DFT results

r2SCAN meta-GGA gives Y3Mg3RhCuAg (space group P-6) a shear modulus of 20.6 GPa, a Young's modulus of 55.9 GPa, a Poisson ratio of 0.36, a density of 5.18 g/cm³, a hydrostatic bulk modulus of 64.9 GPa and a universal anisotropy index of 0.87.